{"compound": "SrS3", "space_group": "No. 113", "system": "hole transport", "method": "HSE06+SOC", "Seebeck coefficient at 900 K and a carrier concentration of 1e+18 cm⁻³ [μV/K]": 833, "Seebeck coefficient at 900 K and a carrier concentration of 1e+19 cm⁻³ [μV/K]": 634, "Seebeck coefficient at 900 K and a carrier concentration of 1e+20 cm⁻³ [μV/K]": 436, "Seebeck coefficient at 900 K and a carrier concentration of 1e+21 cm⁻³ [μV/K]": 238}